r²SCAN+rVV10 gives O substituting for S beside an empty S site in the other S sublayer of an unsupported 2H-MoS2 monolayer (remark: a lower bound, as the guest's own compounds aren't counted; not checked against measurements) a defect formation energy in the neutral charge state, Mo-rich limit, O2 gas as the O reservoir of -1.24 eV and a defect formation energy in the neutral charge state, S-rich limit, O2 gas as the O reservoir of 1.54 eV.
rev-vdW-DF2 predicts that Zr substituting for Hf in free-standing monolayer 1T-HfS2 (remark: a lower bound, as the guest's own compounds aren't counted; not checked against measurements) has a formation energy of the neutral defect (Hf-rich, Zr from hcp Zr) of 0.02 eV and a formation energy of the neutral defect (S-rich, Zr from hcp Zr) of -4.69 eV.
r²SCAN+rVV10 gives single Se vacancy in a freestanding 2H-MoSe2 monolayer (remark: not checked against measurements) a ΔHf (neutral, Δμ_Se = 0, bulk Se reference) of 2.87 eV, an E_form of the neutral defect, Mo-rich of 1.84 eV and an E_form of the neutral defect, Se-rich of 2.87 eV.
r²SCAN+rVV10 predicts that C substituting for Se in free-standing monolayer 1T-HfSe2 (remark: depends on the cell's size; a carrier spreads over the cell; a lower bound, as the guest's own compounds aren't counted; not checked against measurements) has a formation energy for q = 0, Hf-rich, with μ_C set by graphite of 2.27 eV and a formation energy for q = 0, Se-rich, with μ_C set by graphite of 4.47 eV.
r²SCAN+rVV10 predicts that free-standing GaS monolayer with an F adatom (remark: the same atoms are lower as another defect; not checked against measurements) has a neutral-state formation energy with gaseous F2 as the reference phase of -1.55 eV.
rev-vdW-DF2 gives Nb_Mo defect in a free-standing MoSi2N4 monolayer (remark: not checked against measurements) a neutral formation energy from bcc Nb and bcc Mo of -0.29 eV.
rev-vdW-DF2 predicts that Os on Mo's site in free-standing monolayer 2H-MoTe2 (remark: a lower bound, as the guest's own compounds aren't counted; not checked against measurements) has a formation energy of the neutral defect (Mo-rich, Os from hcp Os) of 1.87 eV and a formation energy of the neutral defect (Te-rich, Os from hcp Os) of 1.34 eV.
rev-vdW-DF2 predicts that a vacancy of O in free-standing monolayer BiOCl (remark: not checked against measurements) has a neutral-state formation energy with gaseous O2 as the reference phase of 3.96 eV.
rev-vdW-DF2 gives N on Se's site beside N on Se's site in the same plane in free-standing monolayer 2H-WSe2 (remark: not checked against measurements) an uncharged-defect formation energy (μ from N2 gas and solid Se) of 1.78 eV.
DFT-HSE06 predicts that As substituting for Se in free-standing monolayer 1T-PtSe2 (remark: a hybrid suits the metal reservoir poorly; not checked against measurements) has an E_f^0 referenced to solid arsenic and solid selenium of 1.05 eV.
rev-vdW-DF2 predicts that an adatom of N on free-standing monolayer h-BN (remark: not checked against measurements) has a neutral-state formation energy with gaseous N2 as the reference phase of 4.62 eV, an E_form of the neutral defect, B-rich of 7.17 eV and an E_form of the neutral defect, N-rich of 4.62 eV.
DFT-HSE06 gives O_ad on free-standing ML phosphorene (remark: not checked against measurements) a neutral-state formation energy with gaseous O2 as the reference phase of -1.99 eV.
DFT-HSE06 gives Ta on W's site beside an adatom of H in free-standing monolayer 2H-WS2 (remark: the same atoms are lower as another defect; a lower bound, as the guest's own compounds aren't counted; not checked against measurements) an energy of formation of the uncharged defect in tungsten-rich conditions, with tantalum referred to body-centred cubic Ta and hydrogen to gaseous H2 of -0.31 eV and an energy of formation of the uncharged defect in sulfur-rich conditions, with tantalum referred to body-centred cubic Ta and hydrogen to gaseous H2 of -3.06 eV.
rev-vdW-DF2 gives As substituting for Se in free-standing monolayer 1T-ZrSe2 (remark: depends on the cell's size; a lower bound, as the guest's own compounds aren't counted; not checked against measurements) a neutral defect formation energy under Zr-rich conditions, with μ_As referenced to solid As of 0.01 eV and a neutral defect formation energy under Se-rich conditions, with μ_As referenced to solid As of 1.96 eV.
r²SCAN+rVV10 predicts that C substituting for Sn in free-standing monolayer 1T-SnS2 (remark: a lower bound, as the guest's own compounds aren't counted; not checked against measurements) has a formation energy for q = 0, Sn-rich, with μ_C set by graphite of 4.72 eV and a formation energy for q = 0, S-rich, with μ_C set by graphite of 3.34 eV.
rev-vdW-DF2 gives an adatom of Ti on free-standing puckered monolayer GeS (remark: the same atoms are lower as another defect; not checked against measurements) a formation energy of the neutral defect relative to hcp Ti of 2.04 eV.